Calculated properties

| Crystal | Space group | System | Theory | Remark | C_Q(¹¹B) [MHz] | Integrated spin magnetization in the atom's Voronoi volume [electrons] |
|---|---|---|---|---|---|---|
| BN | F-43m | B_N center, charge +3, spin 1/2, about C1 symmetry, nucleus: B with 4 N at 1.54 to 1.55 Å, 3.53 Å from the atom with the most spin | r2SCAN on HSE06 geometries | this charge is never the stable one | 0.64 | 0.030 |